DFT results

- Pb-doped InAs (F-43m, 2.8×10²⁰ cm⁻³, 1.56% of In sites substituted), neutral dopants in a periodic supercell, lattice constants fixed at the undoped r2SCAN+rVV10 values, without SOC: LAK on r2SCAN geometries (remark: not checked against measurements; dopant states pin the Fermi level, so the carrier count is an estimate) percentage contribution of lead to the conduction band minimum (CBM) 6.5 %, conduction-band-edge spin splitting ΔEc (minority − majority) 0.124 eV